## orthorhombic CsAgAu2Te2 (space group Cccm)
r2SCAN+rVV10 results
density: 7.86 g/cm³
cohesive energy: 3.17 eV/atom

## CrTiO2(OH)3 (space group Cm)
r2SCAN+rVV10 results
density: 3.38 g/cm³
energy above competing phases: 80 meV/atom
cohesive energy: 5.04 eV/atom

## tetragonal TlNi2Se2 (space group I4/mmm), no spin
r2SCAN+rVV10 results
density: 8.15 g/cm³
cohesive energy: 3.81 eV/atom
states at Fermi level: 0.89 per eV per atom

## monoclinic NaTlPbO2 (space group C2/m)
r2SCAN+rVV10 results
density: 8.38 g/cm³
energy above competing phases: -8 meV/atom
cohesive energy: 3.66 eV/atom